First-principles data

tetragonal ZrCu$_6$Al (P4/mmm), fixed ZrNi$_6$Al cell | PBEsol | D(E) averaged from about 0.2 eV below to about 0.2 eV above E$_F$: 0.549 states/eV per atom
rhombohedral SnGe (R$\bar{3}$m) | GAM | D(E) averaged from about 0.2 eV below to about 0.2 eV above E$_F$: 0.193 states/eV per atom | Fermi-surface average of v$_F$: 4.751 10⁵ m/s